Simulation summary

Ag-Cu-In compound Ag₄CuIn₃ (P3m1), under biaxial strain of -0.8% in the (112̄0) plane / r2SCAN / a 3.096 Å / c-axis length 18.04 Å / theoretical density 9.232 g/cc / average nearest-neighbor distance ⟨dNN⟩ 2.826 Å / smallest first-neighbour distance of copper 2.657 Å / largest Cu–ligand distance in the first coordination shell 2.715 Å
Al₂InP₂Sb (Cm) / mBEEF / calculated minimum direct band gap 1.648 eV
RbGeCl3 (R-3) / PBEsol / isotropic shear modulus μ (Hill approximation) 1.63 GPa / Young's modulus E in the Hill approximation 4.58 GPa / single-crystal elastic constant C11 9.33 GPa / single-crystal elastic constant C12 7.69 GPa / single-crystal elastic constant C13 6.80 GPa
Sr-Cu-Ag-Zn compound Sr₄CuAg₃Zn₂ (Cm), under biaxial strain of -1% in the (001) plane / HSE06 / cell volume per atom 27.3 Å³/atom
PbMg₅S₆ (lead magnesium sulfide) (P3m1) / PBEsol / cell volume per atom 24.1 Å³/atom
Au-In-Bi compound Au₂In₂Bi (P3̄m1) / r2SCAN / cell volume per atom 25.2 Å³/atom
C₆H₈Al₂O₄ (P1̄), uniaxial strain ∥ [001]: +1% / evGW@r2SCAN / calculated minimum direct band gap 6.277 eV
CaLaNi₂Si₄ (calcium lanthanum nickel silicide) (Amm2) / r2SCAN+rVV10 / DOS near EF (about ±0.2 eV) 0.389 states/eV per atom
dipotassium hexafluorostannate (K₂SnF₆) (Fm3̄m) / HSE06 / calculated minimum direct band gap 7.852 eV
Fe-Sn compound Fe₂Sn (P6₃/mmc) / r2SCAN / magnetic moment 1.63 μB/atom
Co-Ni-Sn compound CoNi₂Sn (P4/mmm) / PET-OMat-S (machine-learned potential) / single-crystal elastic constant C44 93.58 GPa / Poisson's ratio (Hill) 0.296 / polycrystalline P-wave velocity 5.219 km/s / polycrystalline transverse sound velocity 2.809 km/s / θD from the mean sound velocity 398.3 K
Pb₄Cs₄I₃Cl₉ (Pm), +3% (100) biaxial strain, out-of-plane dimension fixed / PBEsol / electron effective mass m* 0.83 m_0